rhombohedral Sn10Au4Ni (R-3m) by GGA-PBEsol -> density of states within about 0.4 eV of the Fermi energy 0.465 states/eV per atom, Voigt–Reuss–Hill shear modulus 7.27 GPa, E_Hill 21.16 GPa, elastic stiffness c11 95.40 GPa, elastic stiffness c12 72.48 GPa, elastic stiffness c13 68.83 GPa
hexagonal MnSc6As2 (P-62m) by PBEsol+U -> density of states within about 0.4 eV of the Fermi energy 0.882 states/eV per atom
tetragonal Bi2CuPd9 (P4/mmm) by HISS -> density of states within about 0.4 eV of the Fermi energy 0.392 states/eV per atom
orthorhombic Co2IrVTa (Cmmm) by r²SCAN -> density of states within about 0.4 eV of the Fermi energy 0.866 states/eV per atom, ΔE_mix vs. P4/mbm Ta2IrCo2 and P4/mbm V2IrCo2 28.87 meV atom⁻¹
tetragonal Pt3Fe (P4/mmm), zinc on the iron site, 1 in 8 by TASK -> density of states within about 0.4 eV of the Fermi energy 0.630 states/eV per atom, DOS spin polarization near E_F -0.19 %, total spin magnetic moment of the cell 5.203 μB, largest local spin magnetic moment μ_spin 3.706 μB
cubic GaRhFeZr (F-43m) by WC -> density of states within about 0.4 eV of the Fermi energy 0.372 states/eV per atom
tetragonal PdPtCo2 (P4/mmm) by optB88-vdW -> density of states within about 0.4 eV of the Fermi energy 1.225 states/eV per atom, DOS spin polarization near E_F -62.59 %, largest local spin magnetic moment μ_spin 1.847 μB
cubic BiCu4Ag (F-43m), platinum on the silver site, 1 in 4 by r²SCAN (remark: doubtful) -> density of states within about 0.4 eV of the Fermi energy 0.277 states/eV per atom
orthorhombic Nb4SiC2 (Cmcm) by HSE -> density of states within about 0.4 eV of the Fermi energy 0.314 states/eV per atom
Ag8P (I4/mmm) by GGA-PBEsol -> density of states within about 0.4 eV of the Fermi energy 0.297 states/eV per atom
tetragonal NiPd6Rh (P4/mmm), copper on the rhodium site, 1 in 4 by r²SCAN -> density of states within about 0.4 eV of the Fermi energy 1.145 states/eV per atom, DOS spin polarization near E_F -50.14 %, total spin magnetic moment of the cell 16.67 μB, largest local spin magnetic moment μ_spin 1.234 μB
Ta5NbRh2 (P-4m2) by r2SCAN+D3(BJ) -> density of states within about 0.4 eV of the Fermi energy 0.626 states/eV per atom
tetragonal PdNdSb2 (P4/nmm) by HISS -> density of states within about 0.4 eV of the Fermi energy 0.446 states/eV per atom, DOS spin polarization near E_F -0.68 %, largest local spin magnetic moment μ_spin 3.056 μB
orthorhombic MoW2NbS8 (Pmm2), bismuth on the tungsten site (site 2 of 2), 1 in 4 by rev-vdW-DF2 -> density of states within about 0.4 eV of the Fermi energy 0.422 states/eV per atom
tetragonal Pd4RhTi5 (P4/mmm) by GGA-PBEsol -> density of states within about 0.4 eV of the Fermi energy 1.150 states/eV per atom
monoclinic NbTiHf2Si8 (Pm) by GGA-PBEsol -> density of states within about 0.4 eV of the Fermi energy 0.364 states/eV per atom